First-principles data

crystal & space group & system & method & remark & axial component (A$_{∥}$ − A$_{iso}$)/2 of the ¹⁹⁵Pt hyperfine tensor [MHz] \\
\hline
diamond cubic Si & Fd-3m & Pt on Si's site next to Sn on Si's site, charge -1, spin 1/2, about C1 symmetry, nucleus: Pt with 3 Si at 2.31 Å and 1 Sn at 2.56 Å, part of the defect and with the most spin & r²SCAN on HSE06 geometries & transition-metal guests' couplings missed their lab check; sensitive to the k-mesh; rough, as it's sensitive to the k-mesh; the orbital term is left out, and may be large; in a test radical the isotropic part was over 25% off the all-electron value & 259 \\